Within r²SCAN, orthorhombic Mg3Pd3Ga2 [Cmcm, No. 63] is found to have a states at the Fermi level of 0.31 per eV per atom.
monoclinic SrCu2In2 [C2/m, No. 12] was studied in r²SCAN, where its states at the Fermi level equals 0.54 per eV per atom.
hexagonal Hf2FeAs2 [P6_3/mmc, No. 194] was studied in r²SCAN, where its states at the Fermi level equals 0.49 per eV per atom.
hexagonal MgAu2Ga [P6_3/mmc, No. 194] was studied in r²SCAN, where its states at the Fermi level equals 0.21 per eV per atom.
Within r²SCAN, tetragonal Sc3MgHf2 [P4/mmm, No. 123] is found to have a states at the Fermi level of 1.03 per eV per atom.
Within r²SCAN, orthorhombic Cu2Zn3 [Fdd2, No. 43] is found to have a states at the Fermi level of 0.22 per eV per atom.
YPdPtZn [R3m] was studied in r²SCAN, where its states at the Fermi level equals 0.40 per eV per atom.
LuB12 [Fm-3m] was studied in r²SCAN, where its states at the Fermi level equals 0.072 per eV per atom.
cubic Mn2FeGe [F-43m, No. 216] was studied in r²SCAN, where its states at the Fermi level equals 0.59 per eV per atom.
hexagonal HfCuGa [P6_3mc, No. 186] was studied in r²SCAN, where its states at the Fermi level equals 0.19 per eV per atom.
Within r²SCAN, YCuSn2 [P4/nmm] is found to have a states at the Fermi level of 0.45 per eV per atom.
Ba12Zn5In [Immm] was studied in r²SCAN, where its states at the Fermi level equals 0.92 per eV per atom.
Within r²SCAN, orthorhombic La2Pd3P [Fmmm, No. 69] is found to have a states at the Fermi level of 0.33 per eV per atom.
tetragonal Sc2MgTi [P4/mmm, No. 123] was studied in r²SCAN, where its states at the Fermi level equals 0.33 per eV per atom.
Within r²SCAN, tetragonal Ca2MgZn4Al3 [P-4m2, No. 115] is found to have a states at the Fermi level of 0.40 per eV per atom.
Within r²SCAN, rhombohedral La4AlSi [R3m, No. 160] is found to have a states at the Fermi level of 0.86 per eV per atom.